Simulation summary

With PBEsol+SOC, we obtain for a (100) slab of tetragonal BaWFeP2 in I-4m2, No. 119 (3.8 Å film) a work function of 4.19 eV.
Calculations on calcium on the barium site (14-fold site) in orthorhombic Ba5SnGe2 in Fmmm, No. 69 (1 in 20) with BEEF-vdW yield a density of states within about 0.4 eV of the Fermi level of 0.551 states/eV per atom.
With EAM (force field), we obtain for a (110) slab of tetragonal Ta3Mo2 in I4/mmm, No. 139 (9.1 Å film) a surface energy of 2.10 J/m².
With DFT-PBEsol, we obtain for arsenic on the selenium site (next to 4 Cd) in tetragonal Cd2HgSe3 in I-4m2, No. 119 (1 in 15) a substitution energy of 1.93 eV.
With PET-OMat-S+D3(BJ) (machine-learned potential), we obtain for Al substituting for Hg (next to 2 Se and 2 Te) in Cd3Hg2Se4Te in P1 (1 in 6) a substitution energy of -1.03 eV.
Calculations on the (100) surface of VCu3O6 in Cmc21 (7.9 Å film) with DFT (LDA) yield a net magnetic moment of 0.09 μB per atom.
With PET-MAD-S 1.6 (machine-learned potential), we obtain for the (100) surface of CsAlTe2 in C2/c (11.1 Å film) a surface energy of 0.20 J/m².
Calculations on a neutral selenium monovacancy (site 2 of 5) in monoclinic K2Y4Cu4Se9 in C2/m, No. 12 (38-atom cell, from the pure elements) with DFT-r2SCAN yield a formation energy of 3.69 eV.
Calculations on cadmium on the indium site in cubic Ti3In in Pm-3n, No. 223 (1 in 8) with DFT-PBEsol yield a substitution energy of 0.52 eV.
Calculations on a neutral phosphorus monovacancy in tetragonal Na2AgPO4 in I-42m, No. 121 (32-atom cell, from the pure elements) with DFT-HSE06 (remark: doubtful: it includes the strain energy of another functional's geometry) yield a formation energy of 13.47 eV.
With BEEF-vdW, we obtain for SrY2Sn9 in P4/mmm a density of states within about 0.4 eV of the Fermi level of 0.489 states/eV per atom.
With DFT-PBEsol, we obtain for indium on the zirconium site (6-fold site) in hexagonal zirconium(II) oxide in P-62m, No. 189 (1 in 18) a substitution energy of 4.05 eV.
With DFT-HSE06, we obtain for a (100) slab of Al2BP3 (about 7 Å thick (on the ordered crystal's own axes), with Sb for the outermost P) an electron affinity of 4.55 eV.
Calculations on monoclinic Ag2HgGeSSe3 in Cm, No. 8 with DFT-r2SCAN (remark: doubtful: the gap is so narrow that the bands may be inverted) yield a mean electron effective mass of 0.06 electron masses.
With DFT-r2SCAN, we obtain for germanium on the silicon site in tetragonal YbOs2Si2 in I4/mmm, No. 139 (1 in 10) a substitution energy of 0.68 eV.
Calculations on a (100) slab of VZnGa2 (about 9 Å thick, with Mo for the outermost V) with DFT-PBEsol yield a mean distance to the nearest neighbour of 2.564 Å, a height between the outermost atoms of 7.567 Å and a distance from a replaced site to the nearest atom of the rest of the film of 2.522 Å.
Calculations on Mg3VRh4 in R-3m with PET-OMat-S (machine-learned potential) yield a bulk modulus of 139 GPa.
With DFT-HSE06, we obtain for trigonal CsRbPtC2 in P3m1, No. 156 a formation energy of -0.13 eV per atom.
With MS1, we obtain for a (100) slab of monoclinic MgPbSe2 in C2/m, No. 12 (16.2 Å film) (remark: doubtful: it includes the strain energy of another functional's geometry) a surface energy of 0.54 J/m².
With PET-MAD-S 1.6 (machine-learned potential), we obtain for trigonal KNaAsH in P3m1, No. 156 a bulk modulus of 19 GPa.
Calculations on hexagonal Ni2PTe2 in P63/mmc, No. 194 with rVV10 yield a density of states within about 0.2 eV of the Fermi level of 0.639 states/eV per atom, a shear modulus (Hill average) of 8.35 GPa, a Young's modulus (Hill average) of 23.54 GPa, an elastic constant C11 of 79.56 GPa, an elastic constant C12 of 50.31 GPa and an elastic constant C13 of 39.46 GPa.
Calculations on a neutral N interstitial in HfCo2P2 in P-3m1 (30-atom cell) with DFT-r2SCAN yield a largest shift of a host atom of 0.569 Å.
With DFT-HSE06, we obtain for CaCu2GeS4 in I-42m a volume of 20.8 Å³ per atom.
With DFT-HSE06, we obtain for tantalum on the palladium site in CsCl-type PdAl (1 in 16) a density of states within about 0.4 eV of the Fermi level of 0.280 states/eV per atom.
With r²SCAN+D3(BJ), we obtain for a neutral potassium monovacancy (site 1 of 3) in triclinic K3BiO4 in P-1, No. 2 (32-atom cell, from the pure elements) a formation energy of 4.40 eV.
Calculations on tetragonal Cs4OBr2 in I4/mmm, No. 139 with DFT-HSE06 yield a formation energy of -1.52 eV per atom.
Calculations on Cr substituting for Zn in wurtzite ZnSe in P63mc (1 in 18) with r²SCAN+rVV10 yield a net spin moment of the cell of 4 μB and a largest spin moment on one atom of 3.608 μB.
With DFT-HSE06, we obtain for orthorhombic Eu2Zn4Si3Ge in Amm2, No. 38 (remark: doubtful: it includes the strain energy of another functional's geometry) an energy of mixing from EuZn2Si2 and EuZn2Ge2 in the I4/mmm structure of 1.052 meV/atom.
With DFT-HSE06, we obtain for a (100) slab of tetragonal VO (vanadium(II) oxide) in P4/nmm, No. 129 (4.2 Å film) a density of states within about 0.2 eV of the Fermi level of 0.278 states/eV per atom.
Calculations on the (11-20) surface of PdAu2 in R-3m (5.7 Å film) with DFT (LDA) (remark: doubtful: it includes the strain energy of another functional's geometry) yield a surface energy of 1.95 J/m².
With DFT-r2SCAN, we obtain for neutral interstitial silicon in SrSi2-type barium silicide (24-atom cell) a largest shift of a host atom of 1.259 Å.
Calculations on a (010) slab of monoclinic MgHgZnTe3 in Cm, No. 8 (4.5 Å film) with DFT-HSE06 yield an electron affinity of 3.11 eV.